Computed values

Within DFT-PBEsol, InGaAl4N6 (P3m1) is found to have a static permittivity of 10.

YTaGe (P4/nmm, No. 129) was studied in hybrid DFT (HSE06), where its energy of formation equals -0.7 eV/atom.